Simulation summary

r2SCAN+rVV10 gives 2-atom Ir cluster on Cl-covered Si(100)-(2×1), each dimer atom bearing one Cl (energetically lowest form found, including reactive binding to the surface) (remark: an atom lies within the surface; the lowest form lies wholly beneath the top layer; it reacts with the surface, and a lower structure may well be missing) a net atomic charge summed over the cluster, Bader method of -3.35 e and an E<sub>adh</sub>, frozen free-cluster reference (positive = bound) of 11.73 eV.

PBEsol gives Rh_3/θ-TaN(0001) with 1 ML NH occupying the next N sites (most stable horizontal arrangement) (remark: an idealized termination) a net atomic charge summed over the cluster, Bader method of 0.44 e and an E<sub>adh</sub>, frozen free-cluster reference (positive = bound) of 5.85 eV.